## aluminium nitride (AlN), C on the N site adjacent to Mg on the Al site, charge +1, spin 1/2, about C1 symmetry, nucleus: N with 1 C at 1.59 Å and 3 Al at 1.83 to 1.99 Å, 1.59 Å from the atom with the most spin
PBEsol on HSE06 geometries results
remark: this charge is never the stable one
isotropic part of the nitrogen-14 hyperfine tensor: 0.74 MHz
dipolar hyperfine coupling T of ¹⁴N (A∥ = A_iso + 2T): 5.27 MHz
CQ(¹⁴N): 4.01 MHz
integrated spin magnetization in the atom's Voronoi volume: 0.094 electrons